Computed values

Calculations on indium gallium fluoride (InGaF₆) (R-3) with HSE06 yield an energy of formation of -2.73 eV per atom.
With GGA-PBEsol, we obtain for YSeF (P6₃/mmc) an energy of formation of -2.86 eV per atom.
Calculations on ruthenium tantalum vanadium oxide (Ru₂TaVO₈) (Imm2) with r²SCAN yield an energy of formation of -2.05 eV per atom.
Calculations on copper zirconium fluoride (CuZrF₆) (C2/m) with HSE06 (remark: doubtful) yield an energy of formation of -3.15 eV per atom.
Calculations on Hg₆TeSSe₄ (Cm) with HSE06 yield an energy of formation of -0.27 eV per atom.
Calculations on In3As2Sb (Cmc21) with LDA (remark: doubtful: it includes the strain energy of another functional's geometry) yield an energy of formation of -0.14 eV per atom.
With LAK, we obtain for Au4In4Te3Se5 (P1) (remark: doubtful: it includes the strain energy of another functional's geometry) an energy of formation of -0.50 eV per atom.
With r²SCAN+SOC, we obtain for Hf₂Ag₅Au₃ intermetallic (Amm2) (remark: doubtful: it includes the strain energy of another functional's geometry) an energy of formation of -0.11 eV per atom.
With r²SCAN+D3(BJ), we obtain for Mo₃W₂S₆Se₄ (Cm) an energy of formation of -0.91 eV per atom.
Calculations on MgAlNO (Pca21) with GGA-PBEsol yield an energy of formation of -2.04 eV per atom.
Calculations on niobium gallium nitride (Nb₃GaN) (Cmcm) with r²SCAN-L yield an energy of formation of -0.77 eV per atom.
Calculations on magnesium cadmium copper silicide (MgCdCu₃Si) (P6₃mc) with r²SCAN yield an energy of formation of -0.14 eV per atom.